Calculated properties

* rhombohedral V7S13 (space group R3): r²SCAN (remark: the magnetic order is undecided) highest magnetic moment on any atom 1.91 μB, saturation magnetic polarisation Js 0.00 T, FM stabilisation energy against the most favourable competing order -1 meV per magnetic atom
* trigonal Fe3GaGeTe3 (space group P-3m1): r²SCAN bulk modulus K 31 GPa
* tetragonal In2PN(100) (space group I-42d): r²SCAN surface energy per unit area 1.05 J m-2
* rhombohedral Hf2NbHgB4 (space group R-3m): r²SCAN signed distance to the hull of all other phases (positive above) 76 meV/atom
* rhombohedral CaPrNiAlO6 (space group R3), element: Ni: r²SCAN, harmonic r2SCAN rms vibrational amplitude of Ni per Cartesian direction at 298 K 0.049 Å
* monoclinic MgZn4InAlO8 (space group P2_1/c): HSE theoretical lowest direct bandgap 3.05 eV
* tetragonal Zr2Al5Si (space group P-4m2), spin-orbit: if heavy: phonons alone in r²SCAN, at 300 K electron-phonon resistivity ρe-ph at room temperature 15.18 uOhm cm, electron mean free path λ at room temperature (r2SCAN, with any SOC correction) 18.9 nm
* orthorhombic alumina (Al2O3) (space group Pnma), (001) surface: r²SCAN VBM depth below vacuum 7.22 eV